When Cu3 Ni2 Ru1 (Pm, No. 6) (-1% biaxial strain in the (010) plane) is calculated with r2SCAN, the maximum distance from Ni to its first-shell neighbors is 2.555 Å and the out-of-plane strain ε_⊥ for the (010) orientation is 0.761 %.
We ran WC on Ga2 La1 Lu1 Ni4 (P-6m2, No. 187) and found that its V/N is 16.5 A^3/atom.
When Mg2 O8 Sb2 Sr1 (R-3, No. 148) (+2.25% biaxial strain in the (0001) plane, other dimensions held) is calculated with WC, the calculated minimum direct band gap is 2.131 eV.
We ran PET-OMat-S (machine-learned potential) on C8 Nb1 V7 (P3m1, No. 156) and found that its E_form is 0.02 eV per atom.
When Ag3 F7 Ge1 (R3m, No. 160) (on the lattice of Ag3TiF7) is calculated with PBEsol, the conduction-band effective mass is 0.43 mₑ.
We ran HISS on Au1 Pd2 Ta1 (I4/mmm, No. 139) and found that its stiffness matrix element C13 is 182.1 GPa, its stiffness matrix element C33 is 321.3 GPa, its stiffness matrix element C44 is 109.1 GPa, its Voigt-Reuss-Hill Poisson ratio ν_VRH is 0.348, its aggregate compressional wave velocity V_P is 4.611 km/s and its polycrystalline shear wave velocity is 2.227 km/s.
When Ga1 Mn1 Mo4 Se8 (F-43m, No. 216) (-1% biaxial strain in the (111) plane) is calculated with r2SCAN, the net magnetic moment μ is 0.29 μB per atom.
When Fe1 Ga1 Mn1 (Pnma, No. 62) is calculated with HSE06, the calculated energy band gap is 0.00 eV.